DFT results

- MoO(CH3)Cl2(a) → Mo(CH3)Cl2(a) + O(a) on the Mo(110) facet: r2SCAN+rVV10//rev-vdW-DF2 (remark: the same calculation in rev-vdW-DF2 missed its lab check; a bond is so stretched that an adsorbate may be little more than its pieces; an earlier saddle may be higher; further bonds break past the saddle) activation energy from the adsorbed reactant 0.03 eV
- CCHCHCHCHC* dissociation to 2 CHCHC* on the Si termination of Mo3Si(110): RPBE//rev-vdW-DF2 activation energy from the adsorbed reactant 1.01 eV
- decomposition of chemisorbed or physisorbed SiH3I to surface-bound SiH2I and H on Co/Si-terminated CoSi(100): rev-vdW-DF2 (remark: this method missed its lab check; it probably has a faster way to split) activation energy from the adsorbed reactant 0.30 eV, saddle-point energy with respect to the gaseous reactant -1.74 eV
- reaction Mo(N(CH3)2)2(NH2)* → Mo(HN(CH3)2)(N(CH3)2)(NH)* on Mo/N-terminated β-Mo2N(001): optB88-vdW//rev-vdW-DF2 (remark: the same calculation in rev-vdW-DF2 missed its lab check) activation energy from the adsorbed reactant 1.17 eV